{"compound": "Mn2Fe3Co2Pt", "space_group": "C2/m", "method": "r²SCAN", "net magnetization [Bohr magnetons per atom]": 2.47}
{"compound": "FeCoPtNi", "space_group": "Pmmm", "system": "+1.5% uniaxial strain along [010]", "method": "PET-OMat-S (machine-learned potential)", "average volume per atom [A^3/atom]": 12.4}
{"compound": "ordered Cd0.4Zn0.6S0.4Se0.6", "space_group": "Imm2", "method": "HSE06", "calculated E_g^dir [eV]": 1.969}
{"compound": "NbV2Sb", "space_group": "Ama2", "method": "HSE06", "remark": "without LO-TO splitting", "highest phonon wavenumber at q = 0 (without LO–TO splitting) [1/cm]": 279}
{"compound": "chalcopyrite CuAlS2", "system": "+6.75% [100]/[001] shear strain", "method": "mBJ", "calculated E_g^dir [eV]": 2.434, "lab value": "unstrained CuAlS2 (chalcopyrite, I-42d): band gap 3.5 eV (direct)"}
{"compound": "K2Li2HfS4", "space_group": "C2/m", "method": "HSE06", "remark": "doubtful", "effective mass of electrons [m0]": 0.53}
{"compound": "Ag2In2Te3Se", "space_group": "Pc", "method": "PBEsol", "calculated band gap E_g [eV]": 0.15}
{"compound": "ordered Sr3Al0.5In0.5O", "space_group": "Fm-3m", "system": "+1.5% biaxial strain parallel to (001), zero out-of-plane strain", "method": "r2SCAN-L", "calculated band gap E_g [eV]": 0.00}